First-principles data

With SOGGA, we obtain for Ga substituting for Si (next to 6 Pt and 3 Zr) in Zr3Pt4Si4 [C2/m] (1 in 12) a density of states within about 0.4 eV of the Fermi level of 0.357 states/eV per atom. With HSE06, we obtain for P_{C} (site 2 of 3) in Sn2Ge7C3 [Cm, No. 8] (1-in-9 replacement) a density of states within about 0.4 eV of the Fermi level of 0.070 states/eV per atom. Calculations on Cr3PtN [R-3m, No. 166] with r2SCAN (remark: not the ground state; doubtful) yield a density of states within about 0.4 eV of the Fermi level of 1.220 states/eV per atom. With r2SCAN, we obtain for MoIrCo2 [P4/mmm, No. 123] a density of states within about 0.4 eV of the Fermi level of 0.771 states/eV per atom, a spin polarisation near the Fermi level of 9.04 % and a largest spin moment on one atom of 0.900 μB. With WC, we obtain for Hf_{Mo} in Ti2Mo2Rh [I4/mmm, No. 139] (1-in-10 replacement) a density of states within about 0.4 eV of the Fermi level of 0.613 states/eV per atom. With PBEsol, we obtain for Cd_{Si} in Mn5Si3-type Y5Si3 (16.7% Cd doping) a density of states within about 0.4 eV of the Fermi level of 0.830 states/eV per atom. With PBEsol, we obtain for La6In2CN [Fm-3m, No. 225] a density of states within about 0.4 eV of the Fermi level of 0.646 states/eV per atom and an energy of mixing from La3InN and La3InC in the Pm-3m structure of -0.167 meV/atom. Calculations on Cl_{S} (site 4 of 4) in Pt5S4Se3Te3 [P1, No. 1] (1-in-8 replacement) with r2SCAN yield a density of states within about 0.4 eV of the Fermi level of 0.270 states/eV per atom. With r2SCAN+SOC, we obtain for Mg2Pd3Sn3 [P63/mcm, No. 193] a density of states within about 0.4 eV of the Fermi level of 0.321 states/eV per atom. With r2SCAN+SOC, we obtain for neutral Vac_{W} (next to 2 Ge and 8 Si) in ordered WGe0.5Si1.5 [P21/m, No. 11] (calculated in a cell of 24 atoms) a density of states within about 0.4 eV of the Fermi level of 0.144 states/eV per atom. Calculations on P_{N} (site 2 of 5) in ordered Zr0.625Ti0.375N [P4/mmm, No. 123] (6.25% P doping) with rMS-RPBEl yield a density of states within about 0.4 eV of the Fermi level of 0.387 states/eV per atom. Calculations on neutral Vac_{Te} in ordered PtSe1.5Te0.5 [P2/m, No. 10] (calculated in a cell of 24 atoms) with rVV10 yield a density of states within about 0.4 eV of the Fermi level of 0.372 states/eV per atom.